Simulation summary

Task: estimate the r2SCAN shifted to the HSE06 gap result for Ba4CePd3O12 in C2/m.
Answer: photon energy hν at the 1 per micron onset of direct absorption 3.50 eV, computed absorption onset relative to the band gap 0.08 eV, photon energy hν at the 10 per micron onset of direct absorption 3.81 eV, absorption coefficient at 589 nm from direct transitions 0.00 per μm and ideal PCE at 0.5 μm absorber thickness (direct transitions only) 1.2 %

Q: What does r2SCAN+rVV10 shifted to the HSE06 gap give for C8H20Cl2CoN4O4 in P-1?
A: The photon energy hν at the 1 per micron onset of direct absorption is 5.48 eV, the computed absorption onset relative to the band gap is 1.25 eV, the photon energy hν at the 10 per micron onset of direct absorption is 5.63 eV, the absorption coefficient at 589 nm from direct transitions is 0.00 per μm and the ideal PCE at 0.5 μm absorber thickness (direct transitions only) is 0.0 %.

Task: estimate the r2SCAN+rVV10 shifted to the HSE06 gap result for Rb3KTl2Cl6 in C2/m.
Answer: photon energy hν at the 1 per micron onset of direct absorption 5.02 eV, computed absorption onset relative to the band gap 0.11 eV, photon energy hν at the 10 per micron onset of direct absorption 5.45 eV, absorption coefficient at 589 nm from direct transitions 0.00 per μm and ideal PCE at 0.5 μm absorber thickness (direct transitions only) 0.0 %

Task: estimate the r2SCAN+U shifted to the HSE06 gap result for Tl2U3TaO12 in P-1.
Answer: photon energy hν at the 1 per micron onset of direct absorption 4.16 eV, computed absorption onset relative to the band gap 1.30 eV, photon energy hν at the 10 per micron onset of direct absorption 4.44 eV, absorption coefficient at 589 nm from direct transitions 0.00 per μm and ideal PCE at 0.5 μm absorber thickness (direct transitions only) 0.9 %

Q: What does r2SCAN+U+rVV10 shifted to the HSE06 gap give for CsCeCo2Br8 in R-3?
A: The photon energy hν at the 1 per micron onset of direct absorption is 4.71 eV, the computed absorption onset relative to the band gap is 1.13 eV, the photon energy hν at the 10 per micron onset of direct absorption is 5.37 eV, the absorption coefficient at 589 nm from direct transitions is 0.00 per μm and the ideal PCE at 0.5 μm absorber thickness (direct transitions only) is 0.0 %.

Task: estimate the r2SCAN+U shifted to the HSE06 gap result for Li2FeP2O7 in P21.
Answer: photon energy hν at the 1 per micron onset of direct absorption 5.71 eV, computed absorption onset relative to the band gap 1.53 eV, photon energy hν at the 10 per micron onset of direct absorption 6.63 eV, absorption coefficient at 589 nm from direct transitions 0.00 per μm and ideal PCE at 0.5 μm absorber thickness (direct transitions only) 0.0 %

Q: What does r2SCAN shifted to the HSE06 gap give for SrLaMgNbO6 in I-4?
A: The photon energy hν at the 1 per micron onset of direct absorption is 5.34 eV, the computed absorption onset relative to the band gap is 0.18 eV, the photon energy hν at the 10 per micron onset of direct absorption is 5.49 eV, the absorption coefficient at 589 nm from direct transitions is 0.00 per μm and the ideal PCE at 0.5 μm absorber thickness (direct transitions only) is 0.0 %.

Q: What does r2SCAN+rVV10 shifted to the HSE06 gap give for C9H7BN10 in P-1?
A: The photon energy hν at the 1 per micron onset of direct absorption is 3.60 eV, the computed absorption onset relative to the band gap is 0.09 eV, the photon energy hν at the 10 per micron onset of direct absorption is 3.80 eV, the absorption coefficient at 589 nm from direct transitions is 0.00 per μm and the ideal PCE at 0.5 μm absorber thickness (direct transitions only) is 0.9 %.